Within r2SCAN+D4, C14H8S6 (P21/c) (at 1 GPa) is found to have an effective mass of electrons of 2.09 m_e.